Computed values

crystal; symmetry; system; theory; remark; result
zircon-type hafnium silicate; -; complex of an O vacancy and the H interstitial, most favourable atomic arrangement for each defect charge; HSE; "the supercell may bias an open shell's anisotropy; not checked against measurements"; "lowest principal value of the elastic dipole tensor for q = -2, E_F = E_VBM (positive = expansive) -2.1 eV; second-largest principal value of the elastic dipole tensor P_ij at q = -2 with the Fermi level at the valence band edge (positive sign for expansion) 4.1 eV; maximum principal elastic dipole, charge -2, E_F − E_VBM = 0 (positive for expansion) 11.0 eV"
wurtzite gallium nitride; #186; complex of the F interstitial and the F interstitial, most favourable atomic arrangement for each defect charge; HSE; not checked against measurements; "lowest principal value of the elastic dipole tensor for q = -1, E_F = E_VBM (positive = expansive) 13.3 eV; second-largest principal value of the elastic dipole tensor P_ij at q = -1 with the Fermi level at the valence band edge (positive sign for expansion) 14.6 eV; maximum principal elastic dipole, charge -1, E_F − E_VBM = 0 (positive for expansion) 31.7 eV"
rutile germanium dioxide; -; complex of a N-for-O substitution and the H interstitial, most favourable atomic arrangement for each defect charge; HSE; not checked against measurements; "lowest eigenvalue of the elastic dipole tensor in charge state 0 (positive for lattice expansion) 2.6 eV; intermediate eigenvalue of the elastic dipole tensor in charge state 0 (positive for lattice expansion) 5.3 eV; highest principal component of the elastic dipole tensor, P_max (charge state 0, positive for expansion of the host) 7.7 eV"
MgO (magnesium oxide); #225; Tc-for-Mg substitution, most favourable atomic arrangement for each defect charge; HSE; "the supercell may bias an open shell's anisotropy; not checked against measurements"; "lowest principal value of the elastic dipole tensor for q = +1, E_F = E_VBM (positive = expansive) 1.9 eV; second-largest principal value of the elastic dipole tensor P_ij at q = +1 with the Fermi level at the valence band edge (positive sign for expansion) 3.5 eV; maximum principal elastic dipole, charge +1, E_F − E_VBM = 0 (positive for expansion) 3.5 eV"
fcc gold; -; Al-vacancy complex, in the energetically most favorable arrangement on its migration route; r²SCAN; "a rival form or path lies close; the same calculation in PBEsol missed its lab check"; "lowest eigenvalue of the elastic dipole tensor (positive for lattice expansion) -10.7 eV; median of the three elastic dipole tensor eigenvalues (positive when the crystal tends to expand) -10.1 eV; maximum eigenvalue of the elastic dipole tensor P_ij (positive = expansive) -10.1 eV"
cuprite cuprous oxide; -; Sn interstitial, in the energetically most favorable arrangement on its migration route; r²SCAN; "a rival form or path lies close; not checked against measurements"; "lowest principal value of the elastic dipole tensor for q = +2, E_F = E_VBM (positive = expansive) 15.1 eV; second-largest principal value of the elastic dipole tensor P_ij at q = +2 with the Fermi level at the valence band edge (positive sign for expansion) 16.6 eV; maximum principal elastic dipole, charge +2, E_F − E_VBM = 0 (positive for expansion) 18.5 eV"
fluorite calcium fluoride; -; O-for-F substitution, most favourable atomic arrangement for each defect charge; r²SCAN; "a doubtful state; not checked against measurements"; "lowest principal value of the elastic dipole tensor for q = +1, E_F = E_VBM (positive = expansive) 0.4 eV; second-largest principal value of the elastic dipole tensor P_ij at q = +1 with the Fermi level at the valence band edge (positive sign for expansion) 4.4 eV; maximum principal elastic dipole, charge +1, E_F − E_VBM = 0 (positive for expansion) 7.2 eV"
β-gallium oxide; #12; complex of an O interstitial and an O interstitial, most favourable atomic arrangement for each defect charge; DD-r2SCAN; not checked against measurements; "lowest eigenvalue of the elastic dipole tensor in charge state 0 (positive for lattice expansion) 7.3 eV; intermediate eigenvalue of the elastic dipole tensor in charge state 0 (positive for lattice expansion) 14.0 eV; highest principal component of the elastic dipole tensor, P_max (charge state 0, positive for expansion of the host) 45.8 eV"